* N-doped Σ19 (116)[1-10] symmetric tilt grain boundary in bcc W, solute coverage of one atom per 0.62 nm²: DFT-PBEsol (remark: only its sign in r2SCAN was checked against measurements) Rice-Wang change in cleavage work per impurity atom (negative when embrittling), impurity at its minimum-energy site on either cleaved surface -1.07 eV
* gas-phase ligand exchange via proton transfer TaBr5 + HN(CH3)2 → Ta(N(CH3)2)Br4 + HBr: r2SCAN-D4//ωB97X-D3(BJ) (remark: the same calculation in ωB97M-V missed its lab check on activation energies; part of the path wasn't followed, so the barrier may be higher) singlet TS enthalpy relative to isolated reactants (T = 298 K) 25.3 kJ/mol
* amorphous Ga-Zn oxide (Ga:Zn = 1:5), Zn atom (neighbours O at 1.90, 1.95 and 2.09 Å; H at 1.64 Å; nearest metal Zn at 2.92 Å; 1.64 Å from the defect) at an O vacancy holding one H (charge +1; as H on metal; the missing O was bonded to 5 Zn; nearest metals Zn at 1.9 Å, Zn at 2.3 Å, Zn at 2.3 Å, Zn at 2.4 Å and Zn at 2.7 Å): DFT (r2SCAN) (remark: not checked against measurements; a learned potential made the glass; without the cell's charged background, about 0.2 eV higher per unit of positive charge; with the core hole its sign may differ) initial-state Zn 1s core-level shift (CLS) from the mean Zn binding energy in the defect-free film 0.57 eV, initial-state Zn 1s core-level binding energy shift relative to the same atom in the defect-free structure 0.39 eV
* (2×1)-reconstructed Si0.5Ge0.5(100) surface with each dimer atom terminated by one hydrogen atom, etch step (*Ge)(*Si)(*SiH)GeH + HCl(g) → (*Ge)(*Si)GeHCl + *SiH2 (HCl breaking the Ge-Si dimer bond), Ge with H at 1.54 Å, Si at 2.40 and 2.46 Å and Ge at 2.44 Å in the initial state, 2.46 Å bond ruptured, 1.22 nm² per cell: transition-state theory on HSE06-D3(BJ)//r2SCAN+rVV10 (remark: r2SCAN+rVV10 missed its lab check on barriers; a lower path may exist; one random arrangement of the alloy) log₁₀ of the barrier-crossing rate (s⁻¹ per free site) from the gas phase at 25 °C and 1 Torr -19.0, log₁₀ of the barrier-crossing rate (s⁻¹ per free site) from the gas phase at 250 °C and 1 Torr -9.5, log₁₀ of the barrier-crossing rate (s⁻¹ per free site) from the gas phase at 600 °C and 1 Torr -4.3, log10 of the elementary-step rate constant in s⁻¹ from the adsorbed state at T = 25 °C -13.9, log10 of the elementary-step rate constant in s⁻¹ from the adsorbed state at T = 250 °C -2.8